Calculated properties

formula	space group	case	functional	result
B19 MoPt	-	+1% uniaxial strain parallel to [100]	HSE06 hybrid DFT	theoretical band gap 0.00 eV
Ca2Lu2O5	No. 123	-	HSE06 hybrid DFT	formation energy -3.01 eV per atom